DFT results

| Compound | Space group | System | lab value | Functional | Remark | Formation enthalpy [eV per atom] |
|---|---|---|---|---|---|---|
| IrPtO4 | Pmmm | - | - | MACE-MPA-0 (machine-learned potential) | - | -0.8 |
| BiSb₃Se₂Te₄ | Pm | - | - | PBE+D3(BJ) | - | -0.2 |
| Ge₃C | P6̄m2 | - | - | PET-OMat-S (machine-learned potential) | - | 0.6 |
| SnGeSb₄Te₈ | P2/m | - | - | SCAN | doubtful: it includes the strain energy of another functional's geometry | 0.0 |
| Ru₂RhAl₃ | P3̄m1 | - | - | PBE | - | -0.8 |
| Pb₅SSe₂Te₂ | R3m | - | - | PET-OMAD-S (machine-learned potential) | - | -0.5 |
| NbW₃Se₈ | Pmm2 | - | - | r2SCAN+D3(BJ) | - | -0.7 |
| K₄Ag₂NbVS₈ | F222 | - | - | MS2 | doubtful: it includes the strain energy of another functional's geometry | -1.0 |
| Sn₂Si₇Ge | Cm | - | - | PBEsol | - | 0.1 |
| rock-salt SrTe | Fm-3m | - | - | SCAN | doubtful: it includes the strain energy of another functional's geometry | -2.0 |
| Li3Cl2I | I4/mmm | - | - | PET-OMAD-S (machine-learned potential) | - | -1.6 |
| MoW₂O₉ | P3̄m1 | - | - | PBE | doubtful: it includes the strain energy of another functional's geometry | -2.0 |
| ZrTiC | R3m | - | - | LDA | doubtful: it includes the strain energy of another functional's geometry | -0.6 |
| MgAs₂O₆ | C2/m | - | - | PBEsol | - | -1.5 |
| In2Ga2AlAs5 | R3m | - | - | SevenNet-l3i5 (machine-learned potential) | - | -0.3 |
| CrNbSe₄ | Pmn2₁ | - | - | WC | doubtful: it includes the strain energy of another functional's geometry | -0.7 |
| MgGeSi₂N₄ | I4̄ | - | - | PET-OMat-S (machine-learned potential) | - | -0.7 |
| W₂MoTe₃SSe₂ | - | freestanding sheet | - | r2SCAN | - | -0.4 |
| WC-type NbN | P-6m2 | - | NbN (phase not stated): formation enthalpy -59 kcal/mol (298 K) | PBEsol | doubtful: it includes the strain energy of another functional's geometry | -1.6 |
| PtPdSe₂S₂ | Pc | - | - | PBEsol | doubtful: it includes the strain energy of another functional's geometry | -0.3 |
| Hf3ZrSe8 | P-3m1 | sheet, 1 layer | - | PBE+D3(BJ) | - | -1.2 |
| Na₄SiGeS₄O₂ | Cm | - | - | SevenNet-l3i5 (machine-learned potential) | - | -1.3 |
| PtSSe | P2₁/m | freestanding sheet, 1 layer | - | rev-vdW-DF2 | - | -0.3 |
| In₅P₃Sb₂ | Cm | - | - | PET-MAD-S 1.6 (machine-learned potential) | - | -0.3 |